1. tetragonal BaRhCoSn₂ [P4/nmm]: HISS computed E_gap 0.00 eV
2. tetragonal MoPt₂Cu [P4/mmm], (110) slab, thickness t = 7.8 Å: HISS computed E_gap 0.00 eV
3. Nb3Ru [Cmcm], (001) surface, 6.8 Å film: r²SCAN computed E_gap 0.00 eV
4. VSiSb [P4/nmm], (100) surface, 3.5 Å film: HSE12s computed E_gap 0.26 eV